DFT results

When a C atom (in C5H11O2; bonded to H, 2 O and C) of reacted tBuCOOH (turned into C5H11O2 (with H from the slab, on Si)) on H-terminated Si0.5Ge0.5(100)-(2×1) (one H per dimer atom) (areal coverage of 0.82 per square nanometer) is calculated with PBEsol ΔSCF on r2SCAN+rVV10 geometries (remark: not checked against measurements; one random arrangement of the alloy; other products may be lower), the core-level C 1s binding-energy shift (relative to C bonded to 2 O and C in gaseous tBuCOOH) is -2.25 eV.

When the reaction HfCp(NMe2)3 → C11H22HfN3* + H* (by C-H scission; HfCp(NMe2)3 = (cyclopentadienyl)tris(dimethylamido)hafnium) at a full inhibitor layer of pivalic acid (bound by tBuCOOH → C5H9O2* + ½ H2; 3.8 per nm²) on bare Ru(0001) (1.57 nm² cell, gas at 10 Pa) is calculated with transition-state theory on r2SCAN+rVV10 (remark: not checked against measurements; with estimated vibrations), the Arrhenius Ea of the reaction from the adsorbed state at 250 °C is 1.84 eV, the log₁₀ of the Arrhenius prefactor for the surface reaction starting from the adsorbed state, in s⁻¹, at 250 °C is 8.4, the log10 k_fwd (k_fwd in s⁻¹, adsorbed reactant) at 250 °C is -9.4 and the log10 of the reactive uptake coefficient at 250 °C is -23.4.